Computed values

Q: What does r2SCAN+U+rVV10 and HSE06 give for CsFeBr$_4$ [Pnma]?
A: The strongest infrared line is 282 cm-1, the strongest infrared line's intensity is 140 km/mol, the total infrared intensity is 476 km/mol and the highest polar longitudinal frequency is 318 cm-1.

Task: estimate the r²SCAN result for Ba$_2$NdAlO$_5$ [P2$_1$] (300 K).
Answer: cubic forces at classical thermal displacements percent of harmonic 16, four phonon percent of heat carrying phonons scattering 21 and tunnelling percent of conductivity 48